DFT results

Compound  System  Method  Remark  Result
amorphous SiO2 with 4.1 OH/nm²  reaction (O)2HfCl2* + H2O → (O)2HfCl(OH)* + HCl (co-reactant's ligand exchange; following O-H* + HfCl4 → O-HfCl3* + HCl and then O-H* + O-HfCl3* → (O)2HfCl2* + HCl; the grafted Hf is bonded to two O and one OH of the surface), in-plane supercell area 1.45 nm²  rev-vdW-DF2//r2SCAN+rVV10  r2SCAN+rVV10 missed its lab check on barriers; no saddle was found; one patch of a glass that a learned potential made  Ea (relative to the adsorbed state) 1.35 eV
amorphous InGaZnO4 with 6.9 OH per nm²  reaction O-H* + O-WF5* → (O)2WF4* + HF (later ligand exchange; following O-H* + WF6 → O-WF5* + HF; the grafted W is bonded to one O and one OH of the surface), 1.16 nm² cell  HSE06-D3(BJ)//r2SCAN+rVV10  r2SCAN+rVV10 missed its lab check on barriers; one patch of a glass that a learned potential made  activation energy barrier (Ea) 0.91 eV; Ea,rev (from adsorbed products) 0.88 eV
H-terminated Si(110)  reaction GeH3(g) + H* → GeH4(g) (abstraction by a radical) at a surface Si atom, in-plane supercell area 1.25 nm²  r2SCAN+rVV10  this method missed its lab check on barriers; no saddle was found  energy barrier measured from the start of the path 0.00 eV; overall reaction barrier, maximum energy rise from any state to a subsequent state, including product desorption 0.15 eV
borophosphosilicate glass (BPSG) with 3 B and 2 P atoms per 14 Si atoms (Si28B6P4O75 cell)  reaction Si-O + NH3 → Si-NH2 + H-O of one molecule with one Si-O bond, 3 typical bonds, averaged  r2SCAN on r2SCAN+rVV10 geometries  barely checked against measurements; the glass is a bond-switching model; probably about 0.2 eV too low, to judge by coupled cluster on molecules; at some sites a higher saddle may lie on the way; at some sites it includes the molecule's move from another atom, where it may react more easily  E_act with respect to the molecule's most favorable state next to the bond 2.33 eV
Cl-terminated Ge(111)  reaction SiH4(g) + Cl* → SiH3* + HCl(g) (exchange with a surface group; the two bonds swap partners) at a surface Ge atom, in-plane supercell area 1.25 nm²  HSE06-D3(BJ)//r2SCAN+rVV10 with a CCSD(T) cluster correction  not checked against measurements  Ea (relative to the adsorbed state) 2.65 eV; apparent barrier referenced to separated reactants 2.48 eV; Ea,rev (from adsorbed products) 2.61 eV; overall reaction barrier, maximum energy rise from any state to a subsequent state, including product desorption 2.65 eV
otherwise H-saturated Si(001)(2×1)  reaction SiH3CH3(g) → SiH2CH3* + H* (dissociative adsorption) at the two atoms of one dimer (bare Ge and bare Ge), in-plane supercell area 2.36 nm²  rev-vdW-DF2//r2SCAN+rVV10  r2SCAN+rVV10 missed its lab check on barriers  Ea (relative to the adsorbed state) 0.63 eV; apparent barrier referenced to separated reactants 0.21 eV; reverse activation barrier Ea(rev) 1.78 eV; overall energy barrier (largest rise from any state to a later one) 0.63 eV
TiN (100), bare  reaction InMe3 → InMe2* + Me* (InMe3 = trimethylindium), in-plane cell area 1.16 nm²  RPBE//r2SCAN+rVV10  r2SCAN+rVV10 missed its lab check on barriers; a structure isn't fully relaxed  activation energy Ea referenced to the adsorbed state 0.71 eV; transition-state energy referenced to the reactants at infinite separation 0.89 eV
clean (111) facet of Cu  reaction [C4H6O2]H* + RuO4 → [C4H6O2]ORuO2(OH)* at a full inhibitor layer of butanoic acid (bound by nPrCOOH → C4H7O2* + ½ H2; 6.1 per nm²), in-plane cell area 1.48 nm²  r2SCAN+rVV10  not checked against measurements; an unconfirmed saddle; the adsorbed precursor is ionized, so this holds only at about one per cell  activation energy Ea referenced to the adsorbed state 1.37 eV
RuAl(110) at a terrace Br density of 4.0 per nm²  etch step *AlBr + *Br → AlBr2(g) (the Al is an adatom, and takes Br from the terrace), 1.00 nm² slab cell  rev-vdW-DF2//r2SCAN+rVV10  not checked against measurements; its electronic state is in doubt; other bonds change too; r2SCAN+rVV10's magnetism here may be an artefact; the saddle may be that of another motion  forward activation energy 0.91 eV; reverse activation barrier relative to the adsorbed products 0.89 eV
amorphous TiO2 with 4.1 OH/nm²  reaction O-H* + MoOCl4 → O-MoOCl3* + HCl, in-plane cell area 1.46 nm²  optB88-vdW//r2SCAN+rVV10  r2SCAN+rVV10 missed its lab check on barriers; a lower path may exist; one patch of a glass that a learned potential made  activation energy Ea referenced to the adsorbed state 0.58 eV; transition-state energy referenced to the reactants at infinite separation -0.60 eV
fluorinated m-HfO2(-111), F areal density 18.3 × 10¹⁴ cm⁻²  etch step *HfF4 + HCl(g) → *HfF4-Cl + H (on 1 O) (HCl splitting its H-Cl bond), reactant-state bonds at one Hf centre: r(Hf–O) = 1.96/1.98/2.22 Å, r(Hf–F) = 2.01/2.05/2.14/2.34 Å, cell area = 1.31 nm²  ωB97M-V//r2SCAN+rVV10  not checked against measurements; the surface is metastable, as it has a lower form  activation energy Ea, referenced to the adsorbed state 1.18 eV; energy of the TS referenced to the separated reactants 0.82 eV; barrier height for the reverse reaction 0.14 eV; overall barrier (largest rise from any state to a later one) 1.18 eV
otherwise clean (10-10)-oriented Al0.25Ga0.75N surface  reaction Mg(C5H5)2(g) + NH2* → NH(MgC5H5)* + C5H6(g) (exchange with a surface group; the two bonds swap partners) at a surface Ga atom, neighbouring N site occupied by H, cell area 1.29 nm²  ωB97M-V//r2SCAN+rVV10  not checked against measurements; a higher saddle may lie on the way; crowded by its periodic images; one random arrangement of the alloy; the saddle covers only a later part of the step  energy barrier measured from the start of the path 1.85 eV; apparent barrier referenced to separated reactants -1.80 eV; Ea,rev (from adsorbed products) 0.78 eV
clean GaN(000-1)-(2×2) surface with Ga adatoms  reaction N2H4(g) → N2H3* + H* (dissociative adsorption; N2H3 goes to the Ga adatom and H to the N rest atom) at an adatom and the nearest rest atom (bare Ga and bare N), in-plane supercell area 1.05 nm²  rev-vdW-DF2//r2SCAN+rVV10  r2SCAN+rVV10 missed its lab check on barriers  Ea (relative to the adsorbed state) 0.29 eV; apparent barrier referenced to separated reactants -1.33 eV; reverse activation barrier Ea(rev) 1.27 eV
(100)-oriented HfF4 surface  ligand transfer F* + HCl → Cl* + HF, which hands Cl to a top Hf atom (originally bonded to 6 F), 1.52 nm² slab cell  RPBE//r2SCAN+rVV10  r2SCAN+rVV10 missed its lab check on barriers  activation energy Ea, referenced to the adsorbed state 0.36 eV; energy of the TS referenced to the separated reactants 0.51 eV; reverse activation barrier relative to the adsorbed products 0.08 eV; overall activation energy with desorption included, taken as the largest climb from any state to a later one 0.51 eV
amorphous Si3N4 surface with 4.3 NH2 nm⁻² and 4.3 NH nm⁻²  reaction N-H* + Ru(EtCp)(dmpd) → N-Ru(dmpd)* + EtCpH (Ru(EtCp)(dmpd) = (2,4-dimethylpentadienyl)(ethylcyclopentadienyl)ruthenium), in-plane cell area 1.16 nm²  r2SCAN+rVV10  this method missed its lab check on barriers; crowded by its periodic images; its edge-sharing tetrahedra may be unusually reactive; one patch of a glass that a learned potential made; the slab has a lower form  activation energy Ea referenced to the adsorbed state 2.06 eV; transition-state energy referenced to the reactants at infinite separation 1.10 eV
otherwise clean Si0.25Ge0.75(001)-2×1  reaction H* + H* → H2(g) (recombinative desorption) at the two atoms of one dimer (Si-H and Si-H), 2.51 nm² cell  HSE06-D3(BJ)//r2SCAN+rVV10  r2SCAN+rVV10 missed its lab check on barriers; one random arrangement of the alloy  activation energy barrier (Ea) 2.42 eV; Ea,rev (from adsorbed products) 0.53 eV